{"formula": "Sr2Pd2Ag", "sg": "P4/mbm", "case": "(100) surface, 18.5 Å film", "xc": "r2SCAN", "density of states within about 0.2 eV of the Fermi level [states/eV per atom]": 0.423}
{"formula": "rock-salt ZnO", "case": "substitutional Rh impurity at the Zn site, 1/16 substitution", "xc": "HSE06", "remark": "doubtful: it includes the strain energy of another functional's geometry", "substitution energy [eV]": 3.3}
{"formula": "tetragonal intermetallic V5W2Cr", "sg": "No. 139", "case": "(100) facet, 4.2-Å-thick slab", "xc": "HSE06", "work function [eV]": 4.8}
{"formula": "hexagonal KTe (potassium telluride)", "sg": "No. 194", "case": "(11-20) facet, 11.1-Å-thick slab", "xc": "PET-OMat-S (machine-learned potential)", "surface energy [J/m²]": 0.2}